First-principles data

Task: estimate the optPBE-vdW result for NiAlSb (F-43m).
Answer: volume per atom 18 Å³/atom